Computed values

1. spinel Cr2MnO4: spin-polarised G₀W₀@r²SCAN (with PBE+U's spin-orbit coupling added) energy separation between spin-up and spin-down conduction band minima from single-shot GW on r2SCAN with SOC 0.00 eV, fundamental gap from one-shot GW on top of r2SCAN with SOC included 3.63 eV, r2SCAN+G0W0+SOC separation between the conduction band edge and the lowest unoccupied d state 0.00 eV